First-principles data

Sc5Ga3 in P63/mcm by PBE -> volume 21.2 Å3/atom
CdCsP in P213, #198 by r²SCAN+rVV10 -> net spin moment 0.00 μB per atom